[r²SCAN] Tb2NpN4 (Pbam): nearest neighbours (Np–N) = 2.02 Å, nearest neighbours (Tb–N) = 2.34 Å
[r²SCAN] Ta2Cr4C3As3 (C2/c): nearest neighbours (Cr–C) = 2.12 Å, nearest neighbours (Ta–C) = 2.15 Å, nearest neighbours (Cr–As) = 2.53 Å
[r2SCAN+rVV10] RbK5Te3 (C2/c): nearest neighbours (K–Te) = 3.49 Å, nearest neighbours (Rb–Te) = 3.57 Å
[r²SCAN] YTa3O9 (Pnma): nearest neighbours (Ta–O) = 1.93 Å, nearest neighbours (Y–O) = 2.36 Å
[r2SCAN+U] Cu2MnO5 (C2/m): nearest neighbours (Mn–O) = 1.60 Å, nearest neighbours (Cu–O) = 1.90 Å
[r²SCAN] NaNiPaSe3 (Cmcm): nearest neighbours (Ni–Se) = 2.38 Å, nearest neighbours (Pa–Se) = 2.80 Å, nearest neighbours (Na–Se) = 3.07 Å
[r²SCAN] scheelite-type ErVO4: nearest neighbours (V–O) = 1.72 Å, nearest neighbours (Er–O) = 2.32 Å
[r2SCAN+rVV10] C4H8F4MoN2O4Zn (P3_121): nearest neighbours (Zn–F) = 2.06 Å
[r²SCAN] TaCo4Cu (F-43m): nearest neighbours (Co–Co) = 2.34 Å, nearest neighbours (Co–Cu) = 2.74 Å, nearest neighbours (Ta–Co) = 2.74 Å
[r²SCAN] PrMgGa (P-62m): nearest neighbours (Mg–Ga) = 2.91 Å, nearest neighbours (Pr–Ga) = 3.17 Å
[r²SCAN] BaSr3Ca4 (Immm): nearest neighbours (Sr–Ca) = 3.84 Å, nearest neighbours (Ba–Ca) = 3.92 Å, nearest neighbours (Sr–Sr) = 3.95 Å
[r2SCAN+rVV10] γ-NaAsSe2 (Pc): nearest neighbours (As–Se) = 2.33 Å, nearest neighbours (Na–Se) = 2.92 Å